Task: estimate the DFT-PBEsol result for InGaO3 in I4/mcm (remark: doubtful).
Answer: hole mass (harmonic mean over directions) 2.328 m_e

Task: estimate the DFT-PBEsol result for ordered W0.5Mo0.5O3 in P4/n, #85 (+2% uniaxial strain along [100]).
Answer: hole mass (harmonic mean over directions) 5.426 m_e, energy relative to the unstrained cell 1.699 meV/atom and uniaxial stress, positive in tension 2.390 GPa

Q: What does DFT-PBEsol give for LaYNb2O8 in C2, #5 (remark: doubtful)?
A: The hole mass (harmonic mean over directions) is 1.720 m_e.

Task: estimate the LAK result for GeSi5C6 in P31m, #157.
Answer: hole mass (harmonic mean over directions) 0.625 m_e

Q: What does rev-vdW-DF2 give for ordered HfS1.75Se0.25 in P3m1, #156?
A: The hole mass (harmonic mean over directions) is 0.299 m_e.

Task: estimate the GFN1-xTB (tight binding) result for PbSi3C4 in Amm2, #38.
Answer: hole mass (harmonic mean over directions) 0.957 m_e, shear modulus (Hill average) 107.2 GPa and Young's modulus (Hill average) 267.4 GPa

Task: estimate the DFT-PBE result for Mg3CdZn2O6 in P3m1, #156 (+1% uniaxial strain along [11-20]).
Answer: hole mass (harmonic mean over directions) 0.829 m_e, energy relative to the unstrained cell 0.389 meV/atom and uniaxial stress, positive in tension 1.050 GPa

Task: estimate the DFT-PBEsol result for GeSi9 in R3m (+2% uniaxial strain along [1-100]).
Answer: hole mass (harmonic mean over directions) 0.195 m_e

Task: estimate the DFT (LDA) result for CdSnGe2O7 in C2, #5 (-0.8% biaxial strain in the (001) plane).
Answer: hole mass (harmonic mean over directions) 2.507 m_e, energy relative to the unstrained cell 0.751 meV/atom and mean in-plane stress, positive in tension -1.204 GPa

Q: What does DFT-r2SCAN give for BaSr2Sn3O9 in P4/mmm, #123 (+3% biaxial strain in the (001) plane) (remark: doubtful)?
A: The hole mass (harmonic mean over directions) is 1.155 m_e.

Task: estimate the DFT-PBE result for MgSc2PbO6 in Imm2.
Answer: hole mass (harmonic mean over directions) 1.107 m_e

Q: What does WC give for rutile tin dioxide in P4_2/mnm, #136?
A: The hole mass (harmonic mean over directions) is 1.419 m_e.